Simulation summary

Task: estimate the r2SCAN+rVV10 result for one Re atom on free-standing monolayer 1T-HfS2 with two S vacancies, one in each face and as close as they can be (where it lands).
Answer: Bader effective charge of Re, positive for electron loss -0.71 e, shortest Re-S distance 2.37 Å and shortest Re-Hf distance 2.63 Å

Task: estimate the r2SCAN meta-GGA result for ScPtZn [Cmcm] (r2SCAN-optimized geometry with lattice parameters a < c < b).
Answer: mean Fermi velocity v_F 6.68 ×10⁵ m/s

Q: What does ωB97M-V/SMD//B3LYP-D4 with 12 explicit outer waters give for the ligand substitution [Cd(H2O)7]²⁺ + C2H8N2 ⇄ [Cd(C2H8N2)(H2O)4]²⁺ + 3 H2O in aqueous medium (ligand, in any protonation state: ethylenediamine) (remark: this method missed its lab check; the method's mean absolute error on like measurements is 1.8 log units; a structure keeps a stray imaginary mode)?
A: The log10 of the stability constant at 25 °C is 8.7 and the standard molar Gibbs energy of reaction at 25 °C is -49.8 kJ/mol.

Task: estimate the transition-state theory on RPBE with PBEsol's prefactor result for an isolated Mo adatom at the B-type step (triangular microfacet) on Rh(111) (remark: the same calculation in r2SCAN+rVV10 missed its lab check on barriers; the adatom is metastable, as it's lower once it enters or rearranges the surface; the prefactor is assumed, and may be tenfold off; only a scale, as the barrier is under 3 kT).
Answer: k_ex,down per path (T = 25 °C) 2.4e+11 s⁻¹, k_ex,down per path (T = 100 °C) 4.1e+11 s⁻¹, k_ex,down per path (T = 250 °C) 7.5e+11 s⁻¹ and k_ex,down per path (T = 400 °C) 1.1e+12 s⁻¹

Task: estimate the HSE06 hybrid DFT result for N on O's site next to interstitial H in monoclinic ZrO2 [P21/c] (charge +1, spin 1/2, on the O site with 3 Zr at a mean 2.09 Å, about C1 symmetry) (remark: this charge is never the stable one).
Answer: total net spin on hydrogen atoms 0.04 electrons, total net spin on nitrogen atoms 0.75 electrons, total net spin on oxygen atoms 0.21 electrons and total net spin on zirconium atoms 0.00 electrons

Q: What does HSE06 on r2SCAN+rVV10 geometries give for NaCl-type Al0.75Sc0.25N with Zr on 18.8% of cation sites, compensated by 6.25% cation-site vacancies (unstressed, disorder represented by a single Al24Sc12Zr9N48 quasirandom cell) (remark: the same calculation in r2SCAN+rVV10 missed its lab check)?
A: The energy relative to the wurtzite phase is 27.9 meV per formula unit.

Q: What does HSE06 hybrid DFT give for a single K atom adsorbed on suspended single-layer black phosphorus?
A: The thermodynamically stable charge state with the Fermi level at mid-gap is 1 e, the maximum stable defect charge q_max is 1 e and the minimum stable defect charge q_min is 0.00 e.

Task: estimate the r2SCAN meta-GGA result for Ag on Ga's site in InGaZnO4 [P2/m] (with its cations ordered, in its lowest form at each charge) (remark: not checked against measurements).
Answer: lowest eigenvalue of the elastic dipole tensor in charge state 0 (positive for lattice expansion) 4.7 eV, P_2 (q = 0), elastic dipole tensor eigenvalue with P_1 ≤ P_2 ≤ P_3 (positive for expansion) 9.9 eV and maximum eigenvalue of the elastic dipole tensor P_ij for q = 0 (positive = expansive) 11.2 eV

Q: What does RPBE on rescaled r2SCAN geometries give for a substrate-free layer, 3.04 nm thick, parallel to the (110) plane of NiAl [Pm-3m] (slab of 15 atomic layers, ordered O adlayer (8.6 atoms/nm²) on the top surface, 300 K, transport along [001]) (remark: not checked against measurements)?
A: The ballistic Landauer conductance per width is 31.6 G₀/nm, the ballistic conductance per unit cross-sectional area is 0.793 ×10¹⁵ S/m², the specific ballistic conductance (G/A) divided by its bulk value is 0.821, the relative conductivity σ/σ_bulk (constant-τ approximation, same τ for both) is 0.652 and the fraction of the adsorbate-free film's ballistic conductance along the same lattice direction is 0.856.

Q: What does HSE06 hybrid DFT give for hafnium on the aluminum site (Hf_{Al}) in alpha-Al2O3 [R-3c] (net spin moment: 1 μB for charge 0, 0 μB for charge -1) (remark: from an extrapolated curve; such values missed their lab check)?
A: The lattice relaxation energy in charge state -1, starting from the relaxed structure of charge state 0 is 2.05 eV.

Q: What does optB88-vdW//rev-vdW-DF2 give for dissociation of adsorbed SiIOH into SiOH* and I* on Si-terminated t-MoSi2(112) (tetragonal) (remark: the same calculation in rev-vdW-DF2 missed its lab check)?
A: The barrier height from the adsorbed reactant to the transition state is 0.11 eV.

Task: estimate the rev-vdW-DF2//r2SCAN+rVV10 result for the reaction MoCl5 → MoCl4* + Cl* at a full inhibitor layer of acetic acid (bound by AcOH → C2H3O2* + ½ H2; 7.4 per nm²) on bare W(110) (1.48 nm² cell) (remark: not checked against measurements; from a constrained structure, not a true saddle; the inhibitors move aside, over an unknown barrier).
Answer: ΔE_TS (vs. separated reactants) 2.79 eV and change in transition-state energy on inhibition, inhibited minus uninhibited, most favourable site on each surface 8.92 eV

Q: What does r2SCAN+rVV10 give for the reaction MoOF4 → MoOF3* + F* at a full inhibitor layer of acetic acid (bound by AcOH → C2H3O2* + ½ H2; 5.6 per nm²), less one molecule per cell, on clean TiN(100) (1.78 nm² periodic slab model)?
A: The Mo–F distance of the forming or breaking bond in the activated complex is 2.73 Å and the F–Ti distance of the forming or breaking bond in the activated complex is 1.85 Å.

Task: estimate the r2SCAN+rVV10 result for a slab model of the tetragonal Hf0.5Zr0.5O2 (101) surface (P42/nmc, free-standing, 6 cation layers) (indexed on a 3.6 × 3.6 × 5.2 Å cell, Hf and Zr in alternate planes, bare, doped with 1 Ge for Hf per 45 Å² cell, dopants in the outermost cation layer) (remark: not checked against measurements).
Answer: solution energy E_sol of Ge from rutile-type GeO2, with release of monoclinic HfO2 0.193 eV per Ge and E_vac offset change vs. undoped film (dopant-side face − far face) -0.01 eV

Q: What does ωB97M-V//ωB97X-D3(BJ) give for the splitting of SiCl2(OH)2⁺ in vacuum into neutral SiCl2(OH) and the OH cation (remark: not checked against measurements)?
A: The dissociation energy at 0 K is 7.67 eV.

Q: What does RPBE//rev-vdW-DF2 give for the reaction Al(Me-amd)(CH3)2* → Al(Me-amd)(CH3)* + CH3* on Cu(111) (Me-amd: N,N'-dimethylacetamidinate) (remark: the reactant is unbound in this method, so this means little)?
A: The barrier height from the adsorbed reactant to the transition state is 0.36 eV.

Task: estimate the HSE06 hybrid DFT result for an interstitial oxygen atom adjacent to an interstitial oxygen atom (O_{i}–O_{i}) in β-Si3N4 [P6_3/m] (lowest-energy configuration for each charge state) (remark: not checked against measurements).
Answer: E(0/-) - E_VBM 1.95 eV, linear pressure coefficient of ε(0/-1) − E_VBM -7 meV/GPa and d(E_C − E_T)/dp, 0/-1 level 20 meV/GPa

Q: What does r2SCAN meta-GGA give for SiGe (F-43m) with C on 1.56% of the Ge sites (3.7×10²⁰ cm⁻³) (ordered alloy, periodic array of neutral dopants, at the undoped r2SCAN lattice, no spin-orbit coupling) (remark: not checked against measurements)?
A: The CB velocity ratio (doped/undoped, corrected for zone folding, at the E_F expected for 1 e⁻ per dopant) is 0.96, the conduction-band spectral weight after unfolding, at the energy one electron per impurity atom would reach is 83 %, the C character of the CB (at E_F for 1 e⁻ per dopant) is 2.6 % and the host CB weight on the substitution site before doping (at E_F for one electron per dopant) is 0.8 %.

Task: estimate the DLPNO-CCSD(T)/CBS//B3LYP-D4 plus ωB97M-V/SMD solvation result for the aqueous cleavage of the Si-Si bond of SiH(SiH3)(OH)-SiH3 (a cluster model of silicon) by F⁻ (3 further explicit waters, etchant at 1 mol/L, associative path) (remark: this method missed its lab check; the change with temperature is unreliable; rough, as its top isn't a saddle).
Answer: log10(k_Eyring/s⁻¹) per bond at 80 °C with 1 mol/L etchant 1.8

Task: estimate the ωB97X-D3(BJ) result for the transition state of the gas-phase protolysis Ir(C2H4)2Cp + HI → Ir(C2H4)2I + CpH (singlet path).
Answer: imag. freq. (abs. value) 76 1/cm, r(Ir–H) for the extra bond linking the two reactants 2.11 Å, Mayer bond order for the additional inter-reactant Ir-H bond 0.16 and overall charge on the first reactant's atoms by Hirshfeld (stockholder) partitioning 0.60 e

Q: What does RPBE give for an interstitial fluorine atom (F_{i}) in CoSi2 [Fm-3m] (remark: not checked against measurements)?
A: The formation energy relative to the most stable F site in the extreme Co-rich limit, where a native defect has zero formation energy is 0.82 eV, the formation energy relative to the most stable F site in the extreme Si-rich limit, where a native defect has zero formation energy is 1.73 eV and the formation energy relative to the most stable F site, at the midpoint of the chemical potential range is 1.27 eV.

Task: estimate the ωB97M-V/C-PCM//B3LYP-D4 result for the hydrolytic cleavage in water of the germanium–hydrogen bond of germanium modeled as a GeH(GeH3)F–H cluster (microsolvated by 3 additional waters, in pure water, associative channel) (remark: this method missed its lab check; ωB97M-V's barriers for Ge and SiGe are far above those from measured etch rates).
Answer: Gibbs energy of activation at 25 °C taken as the largest increase from the reactants or any preceding minimum 150.0 kJ/mol and log10 of the Eyring rate constant per bond (s⁻¹) in pure water at 25 °C -13.5

Q: What does r2SCAN+rVV10 give for a C atom (bonded to 3 H and Al; one of 2 alike) of intact adsorbed AlMe2(OiPr) on (0001) face of ruthenium with 25% of its hcp hollows filled by oxygen in a 2×2 superstructure (0.99 nm⁻² coverage)?
A: The d_min(C–H) is 1.09 Å, the maximum C–H bond length is 1.10 Å, the C-Al bond distance is 1.96 Å and the vertical position with respect to the top non-H surface atom prior to adsorption is 2.6 Å.

Q: What does PBE0-D3(BJ) give for gaseous AgCl(C2Me2) (C2Me2: 2-butyne)?
A: The molecular dipole moment is 8.20 D, the highest occupied molecular orbital (HOMO) energy is -6.92 eV, the calculated H-L gap is 6.09 eV, the zero-point vibrational energy (ZPVE) is 227.5 kJ/mol, the S⦵(298 K) is 397 J/(mol K) and the harmonic wavenumber of the strongest infrared band is 1467 1/cm.